Calculated properties

With LDA, we obtain for a (110) slab of IO$_{3}$Rb (Pmn2$_{1}$, no. 31) (10.9 Å thick film) an ionisation energy of 6.02 eV.

With HSE06, we obtain for a (100) slab of BiBrCa$_{4}$Te$_{2}$ (I4/mmm, no. 139) (15.7 Å thick film) a conduction band minimum below the vacuum level of 2.45 eV.

With HSE06, we obtain for the (11-20) surface of In3AlAs2Sb2 (P3m1) (6.6 Å film) a conduction band minimum below the vacuum level of 4.08 eV.

Calculations on Hg substituting for Ag (Hg$_{\mathrm{Ag}}$) in AgNO$_{3}$ (R$\bar{3}$c, no. 167) (site fraction 1/6) with r2SCAN yield a total spin moment per cell of 1 μB and a largest local spin magnetic moment μ$_{spin}$ of 0.345 μB.

With PET-MAD-S 1.6 (machine-learned potential), we obtain for TaMo2B2 (P4/mbm) a heat of formation of -0.51 eV per atom.

Calculations on Li substituting for Au (12-fold site) in Au4AgCu2 (Pbam) (1 in 16) with HSE06 yield a substitution energy E$_{sub}$ of -0.94 eV.

With r2SCAN+rVV10, we obtain for a (110) slab of AlAsGaN (P222$_{1}$, no. 17) (10.7 Å thick film) a surface energy per unit area of 0.55 J/m².

Calculations on AgAl$_{2}$Au$_{2}$CuIn$_{2}$Te$_{8}$ (C2, no. 5) with PBEsol yield a maximum zone-centre vibrational frequency of the computational cell of 313.0 cm⁻¹ and a mixing energy relative to CuAuInAlTe$_{4}$ and AgAuInAlTe$_{4}$ in the I$\bar{4}$ structure of 2.458 meV/atom.

With TM, we obtain for C$_{4}$HfMo$_{2}$N$_{2}$Ti$_{3}$ (C2, no. 5) a cell volume per atom of 10.3 Å³/atom.

Calculations on a (001) slab of Y$_{2}$HfO$_{5}$ (yttrium hafnium oxide) (Cmcm, no. 63) (16.1 Å thick film) with PBEsol yield an ionisation energy of 4.41 eV.

Calculations on a (100) slab of La$_{2}$Ir$_{2}$Pt$_{2}$P$_{3}$ (lanthanum iridium platinum phosphide) (I$\bar{4}$m2, no. 119) (6.1 Å thick film) with PET-MAD-S 1.6 (machine-learned potential) yield a surface energy per unit area of 1.45 J/m².

Calculations on Cs$_{2}$AgCuBr$_{6}$ (cesium silver copper bromide) (I4/mmm, no. 139) with PBEsol yield a cell volume per atom of 30.3 Å³/atom.

With LDA, we obtain for C substituting for N (C$_{\mathrm{N}}$) (site 1 of 2) in GeN$_{3}$Ti$_{4}$ (P6$_{3}$/mmc, no. 194) (dopant: C, 16.7%) a density of states N(E) averaged over approximately E$_{F}$ ± 0.4 eV of 0.423 states/eV per atom.

With r2SCAN+D3(BJ), we obtain for Y substituting for Ti (Y$_{\mathrm{Ti}}$) in TiS$_{3}$ (titanium sulfide) (P2$_{1}$/m, no. 11) (site fraction 1/8) a substitution energy E$_{sub}$ of -0.38 eV.

Calculations on Pt substituting for Ni (Pt$_{\mathrm{Ni}}$) in Zr$_{4}$NiP (zirconium nickel phosphide) (P4/mcc, no. 124) (dopant: Pt, 12.5%) with HSE06 yield a density of states N(E) averaged over approximately E$_{F}$ ± 0.4 eV of 0.656 states/eV per atom.

With r2SCAN, we obtain for a (001) slab of intermetallic Nb$_{3}$WMo$_{8}$ (Immm, no. 71) (14.2 Å thick film) a vacuum work function of 4.09 eV.

With r2SCAN, we obtain for a (110) slab of intermetallic FeNiCu$_{2}$ (P4mm, no. 99) (5.3 Å thick film) an average nearest-neighbour interatomic distance of 2.454 angstrom, a film thickness (nucleus to nucleus) of 3.550 angstrom and a shortest nearest-neighbor distance of 2.409 angstrom.

With HSE06, we obtain for In substituting for Cd (In$_{\mathrm{Cd}}$) (site 2 of 4) in Cd$_{4}$S$_{3}$Te$_{3}$Zn$_{2}$ (P3m1, no. 156) (site fraction 1/12) (remark: doubtful: it includes the strain energy of another functional's geometry) a substitution energy E$_{sub}$ of 1.14 eV.

With r2SCAN, we obtain for a (10$\bar{1}$0) slab of intermetallic Mg$_{3}$Y$_{3}$Au$_{2}$Cu (P$\bar{6}$2m, no. 189) (13.0 Å thick film) a density of states N(E) averaged over approximately E$_{F}$ ± 0.2 eV of 0.788 states/eV per atom.

With rev-vdW-DF2, we obtain for a two-dimensional structure of Br$_{2}$ClCr (C2/m, no. 12) (1-layer-thick film) a heat of formation of -1.05 eV per atom.

With SevenNet-l3i5 (machine-learned potential), we obtain for intermetallic ZrNi$_{2}$In$_{5}$ (I4/mmm, no. 139) (remark: without LO-TO splitting) an ω$_{max}$(Γ) of 179 cm⁻¹.

With PBEsol, we obtain for the (001) surface of W2Mo13 (P-1) (12.8 Å film) (remark: doubtful: a label or description may not fit the structure that was computed) a vacuum work function of 3.97 eV.

With HSE06, we obtain for Sc substituting for Nb (Sc$_{\mathrm{Nb}}$) (site 4 of 5) in TaNbC (tantalum niobium carbide) (P3m1, no. 156) (dopant: Sc, 20%) a density of states N(E) averaged over approximately E$_{F}$ ± 0.4 eV of 0.325 states/eV per atom.

With r2SCAN+rVV10, we obtain for Pb5SSe2Te2 (Immm) a computed maximum gap around the Fermi energy of 0.573 eV and a computed energy separation between the highest filled and lowest empty states of 0.573 eV.

Calculations on K$_{2}$VBr$_{6}$ (potassium vanadium bromide) (Fm$\bar{3}$m, no. 225) with mBEEF yield a density of states N(E) averaged over approximately E$_{F}$ ± 0.4 eV of 0.468 states/eV per atom, a spin polarization near E$_{F}$ of 94.95 % and a largest local spin magnetic moment μ$_{spin}$ of 1.341 μB.

Calculations on a (10$\bar{1}$0) slab of intermetallic HfNi$_{3}$Zn$_{2}$ (P$\bar{3}$m1, no. 164) (10.8 Å thick film) with r2SCAN yield an average nearest-neighbour interatomic distance of 2.453 angstrom, a film thickness (nucleus to nucleus) of 9.416 angstrom and a shortest nearest-neighbor distance of 2.343 angstrom.

With PBEsol, we obtain for Lu$_{2}$O$_{2}$Se (P6$_{3}$/mmc, no. 194) a computed bandgap energy of 1.92 eV.

With SG4, we obtain for 6H-CSi a computed maximum gap around the Fermi energy of 1.828 eV and a computed energy separation between the highest filled and lowest empty states of 1.828 eV. Measurements on it find a band gap of 2.86 eV (6H, 300 K).

Calculations on a (110) slab of CHf$_{2}$N$_{2}$Nb (I4mm, no. 107) (4.5 Å thick film) with PBEsol+DMFT yield a maximum long-time d-shell magnetic moment in the paramagnetic phase of 0.137 μB, a largest instantaneous d-electron local moment of 1.615 μB and an effective mass enhancement of 1.059.

Calculations on Cs$_{4}$BeAs$_{2}$ (cesium beryllium arsenide) (R$\bar{3}$m, no. 166) with PBE0+SOC yield an elastic stiffness coefficient c$_{44}$ of 4.37 GPa, a maximum zone-centre vibrational frequency of the computational cell of 773.1 cm⁻¹, a Poisson's ratio (Hill) of 0.303, a longitudinal wave velocity of the polycrystalline aggregate of 2.392 km s⁻¹, a transverse acoustic velocity v$_{T}$ in polycrystalline form of 1.272 km s⁻¹ and a Debye temperature from elastic wave velocities of 120.2 K.

With vdW-DF3-opt1, we obtain for As substituting for N (As$_{\mathrm{N}}$) in ScZrN$_{2}$ (scandium zirconium nitride) (R$\bar{3}$m, no. 166) (site fraction 1/14) a density of states N(E) averaged over approximately E$_{F}$ ± 0.4 eV of 0.252 states/eV per atom.

Calculations on a (010) slab of La$_{2}$WN$_{4}$ (lanthanum tungsten nitride) (Fddd, no. 70) (5.3 Å thick film) with HSE06 yield a surface energy per unit area of 1.13 J/m².